Compound & Symmetry & System & Theory & Remark & Calculated VBM–CBM gap [eV] & experiment \\
\hline
ScAl2N3 & I-4m2 & -0.75% uniaxial strain along [100] & HSE06 & - & 3.6 & - \\
Ba$_{2}$Cd$_{4}$P$_{2}$SbAs & I4mm & - & DD-PBE0 & - & 0.6 & - \\
ordered Y$_{2}$Se$_{0.5}$S$_{2.5}$ & Cm & - & LDA & - & 1.3 & - \\
Y$_{2}$ZnPt$_{3}$ & R$\bar{3}$m & cell parameters taken from Y$_{2}$ZnNi$_{3}$ & MS1 & - & 0.0 & - \\
TiPt$_{2}$S$_{3}$Se$_{3}$ & P3m1 & cell parameters taken from HfPt$_{2}$S$_{3}$Se$_{3}$ & vdW-DF3-opt2 & - & 0.0 & - \\
K2NiF4-type Ba$_{2}$ZrO$_{4}$ & - & biaxial ε$_{∥}$ = -4.5%, (001) plane & r2SCAN & - & 3.8 & - \\
BaAuO$_{2}$ & C2/m & - & LDA & - & 0.0 & - \\
Ca$_{2}$Zn$_{3}$O$_{5}$ & R3m & - & HSE06 & - & 2.9 & - \\
Cd$_{3}$Zn$_{3}$S$_{5}$Se & P3m1 & - & B1WC & - & 2.2 & - \\
Cu$_{2}$MgIn$_{2}$Se$_{5}$ & Cm & - & r2SCAN & doubtful: the gap is so narrow that the bands may be crossed or inverted & 0.1 & - \\
MgPtCuGa & F-43m & - & PBEsol & - & 0.0 & - \\
spinel zirconium(IV) nitride & - & - & GW (G0W0@r2SCAN) & - & 1.2 & Zr3N4 (cubic Th3P4 type, I-43d): band gap 1.6 eV (direct; spectroscopy combined with theory, soft X-ray spectroscopy) \\
KPtO$_{6}$I & P312 & - & WC & - & 1.2 & - \\
HfTi$_{2}$S$_{5}$Se & P3m1 & cell parameters taken from HfZr$_{2}$S$_{5}$Se & HISS & - & 1.2 & - \\
SrCo$_{3}$Ga$_{2}$ & P6/mmm & - & PBEsol & - & 0.0 & - \\
Ag$_{2}$CaSnS$_{4}$ & I$\bar{4}$2m & - & HSE06 & - & 2.1 & - \\